Simulation summary

| Crystal | Space group | Case | Functional | Remark | Result |
|---|---|---|---|---|---|
| Mg₂SrS₃ | P3̄m1 | Vac_S, 1b lattice site, (x, y, z) = (0, 0, 0.5), growth limit where this defect forms most easily | r2SCAN with HSE06 band edges | further charges may be stable | formation energy with Fermi level at valence band top (charge +2) -3.75 eV; formation energy with Fermi level at valence band top (charge +1) -1.39 eV; formation energy with Fermi level at valence band top (charge 0) 1.39 eV |
| lithium hexatitanate | C2/m | electron trapped by its own lattice distortion | r²SCAN | - | trapping energy 0.43 eV; level below conduction band 0.92 eV; distortion energy 0.49 eV |
| indium(III) phosphide | - | vacancy-mediated Se diffusion on the P sublattice, q=+2 | HSE | The guest and the vacancy have formal charges of one sign, so they may repel, and be kept together only by the definition; this method missed its lab check | migration barrier (in all three dimensions) 2.42 eV |
| RbZr2(PO4)3 | R-3c | Sc on Zr's site | HSE | further charges may be stable | transition level above valence band (0/-1) 0.64 eV; transition level below conduction band (0/-1) 5.68 eV |